Computed values

transition-state theory on RPBE//r²SCAN+rVV10 run on otherwise H-terminated Si(001)-(2×1) with rebonded SB steps, reaction In(CH3)3(g) → In(CH3)2* + CH3* (dissociative adsorption) at two neighbouring rebonded atoms at a step's foot (bare Si and bare Si), 4.73 nm² cell (remark: r2SCAN+rVV10 missed its lab check on barriers; a barrierless path may exist; a lower path may exist) finished: log rate (base 10, s⁻¹ per free site) with the gas at 1 Torr as the initial state, at 600 °C = -1.4, log rate (base 10, s⁻¹ per free site) with the gas at 1 Torr as the initial state, at 800 °C = -0.7, log rate (base 10, s⁻¹ per free site) with the gas at 1 Torr as the initial state, at 1000 °C = -0.3
r2SCAN run on amorphous In₂O₃ (a-In₂O₃), hydroxyl's O at interstitial H (charge -1; with two electrons trapped on metals) (remark: such values missed their lab check; a learned potential made the glass; most sites may ionize in a larger cell; some sites aren't minima in HSE06; most sites include a lasting rearrangement of the glass; most sites are probably less stable than at charge +1) finished: mean absolute ¹⁷O NQCC (C_Q) of 35 oxygen sites = 5.06 MHz, smallest absolute ¹⁷O quadrupole coupling constant C_Q among 35 sites = 2.62 MHz, maximum magnitude of the ¹⁷O quadrupolar coupling constant C_Q over 35 sites = 6.87 MHz, standard deviation (1σ) of the magnitude of the ¹⁷O quadrupolar coupling constant C_Q over 35 sites = 1.18 MHz, size of the quadrupole coupling C_Q of ¹⁷O, mean over the 4 sites where it's bonded to 2 In = 5.87 MHz, size of the quadrupole coupling C_Q of ¹⁷O, mean over the 30 sites where it's bonded to 3 In = 5.00 MHz
HSE06 run on an As vacancy near the interface of Al2O3 on In-terminated InAs(001), 2.0 Å into the InAs from interface 1, the upper cation-terminated (001) face of InAs against Al2O3, at a site bonded to 4 In (remark: one site in one model; one charge is only metastable; includes a wider rearrangement of the stack; not converged with the cell's size; this method missed its lab check) finished: vertical charge transition level above the InAs VBM (charge -2 → -3) = 1.23 eV, ionic relaxation energy in charge state -3 after a vertical transition from charge state -2 = 0.10 eV, vertical charge transition level above the InAs VBM (charge -3 → -2) = 0.92 eV, ionic relaxation energy in charge state -2 after a vertical transition from charge state -3 = 0.21 eV, ΔQ between the relaxed geometries of charge states -2 and -3 = 5.7 amu^½ Å
r²SCAN+rVV10 run on freestanding GaN thin film with (101̄0) orientation and 6 cation layers derived from the wurtzite structure (P63mc), 2×1 cell, bare, doped with 1 Al for Ga per 33 Å² cell, dopants in the outermost cation layer (remark: not checked against measurements; the k-mesh can miss a band edge) finished: ionisation energy at the face closer to the dopants = 5.84 eV, far-side ionization potential (IP) = 5.93 eV, χ (dopant-side surface) = 3.82 eV, χ (surface far from the dopants) = 3.92 eV, theoretical E_gap (counting any surface states) = 2.0 eV